Simulation summary

an As vacancy near the interface of Al2O3 on cation-terminated In0.5Ga0.5As(001), 1.9 Å into the In0.5Ga0.5As from interface 2, the lower cation-terminated (001) face of In0.5Ga0.5As against Al2O3, at a site bonded to 2 Ga + 2 In by HSE06 (remark: one site in one model; one charge is only metastable; the defect moves or rebonds away from this site; includes a wider rearrangement of the stack; this method missed its lab check) → Et − Ev (-1/-3), In0.5Ga0.5As 1.26 eV, thermodynamic transition level (-1/-3), energy below the conduction band edge of In0.5Ga0.5As -0.74 eV, thermodynamic transition level ε(-1/-3) relative to the valence band maximum of amorphous Al2O3 3.18 eV, Ec − E(-1/-3), amorphous Al2O3 2.26 eV, Et − Ev (-2/-3), In0.5Ga0.5As 0.84 eV, thermodynamic transition level (-2/-3), energy below the conduction band edge of In0.5Ga0.5As -0.32 eV